First-principles data

Q: What does ωB97M-V//ωB97X-D3(BJ) give for the gas-phase dissociation Ni(CO)3(thf)⁺ → Ni(CO)3 + THF⁺ (thf: tetrahydrofuran) (remark: not checked against measurements; the double hybrid and the other functionals disagree)?
A: The dissociation energy at 0 K is 3.13 eV.

Task: estimate the ωB97M-V//ωB97X-D3(BJ) result for the gas-phase dissociation ScHEt2⁻ (rearranged) → ScHEt + C2H5⁻ (remark: not checked against measurements).
Answer: dissociation energy at 0 K 3.46 eV

Q: What does ωB97M-V//ωB97X-D3(BJ) give for the gas-phase dissociation Sn(OMe)2⁺ (rearranged) → Sn(OMe)⁺ + OCH3 (remark: not checked against measurements)?
A: The dissociation energy at 0 K is 1.54 eV.

Task: estimate the ωB97M-V//ωB97X-D3(BJ) result for the gas-phase dissociation BCl2⁻ → BCl⁻ + Cl (remark: not checked against measurements).
Answer: dissociation energy at 0 K 4.94 eV

Q: What does ωB97M-V//ωB97X-D3(BJ) give for the gas-phase dissociation ClNO2⁺ (in loosely held pieces) → ClNO + O⁺ (remark: not checked against measurements; unsure, as CCSD(T) disagrees)?
A: The dissociation energy at 0 K is 5.93 eV.

Q: What does ωB97M-V//ωB97X-D3(BJ) give for the gas-phase dissociation Mo(PH3)⁺ → Mo + PH3⁺ (remark: not checked against measurements)?
A: The dissociation energy at 0 K is 4.48 eV.

Task: estimate the ωB97M-V//ωB97X-D3(BJ) result for the gas-phase dissociation MoPhCl5⁻ → MoPhCl4 + Cl⁻ (remark: not checked against measurements; far from the other functionals).
Answer: dissociation energy at 0 K 1.98 eV

Q: What does ωB97M-V//ωB97X-D3(BJ) give for the gas-phase dissociation SiH2(OMe2)⁺ → SiH2⁺ + Me2O (remark: not checked against measurements)?
A: The dissociation energy at 0 K is 2.94 eV.

Q: What does ωB97M-V//ωB97X-D3(BJ) give for the IrO2F⁻ + F dissociation channel of isolated IrO2F2⁻ (remark: not checked against measurements; unsure, as CCSD(T) disagrees)?
A: The dissociation energy at 0 K is 3.75 eV.

Q: What does ωB97M-V//ωB97X-D3(BJ) give for the gas-phase dissociation Mo(NtBu)Me⁻ → MoMe⁻ + NtBu (remark: not checked against measurements)?
A: The dissociation energy at 0 K is 4.47 eV.

Task: estimate the ωB97M-V//ωB97X-D3(BJ) result for the gas-phase dissociation GeMe3(OMe)⁺ → GeMe3⁺ + OCH3 (remark: not checked against measurements).
Answer: dissociation energy at 0 K 1.33 eV

Task: estimate the ωB97M-V//ωB97X-D3(BJ) result for the unimolecular decomposition Ru(OH)4⁻ → OH + Ru(OH)3⁻ in vacuum (remark: not checked against measurements; a ground state's spin is unsure).
Answer: dissociation energy at 0 K 4.00 eV